Simulation summary

Calculations on β-NaFeO2-type CdGeN$_2$ with hybrid DFT (HSE06) yield a theoretical least direct gap of 2.31 eV and a theoretical band gap with spin-orbit coupling of 2.31 eV. Calculations on trigonal Ba$_6$N$_3$Br$_2$F (P$\bar{3}$m1, trigonal) with hybrid DFT (HSE06) yield a theoretical least direct gap of 1.92 eV.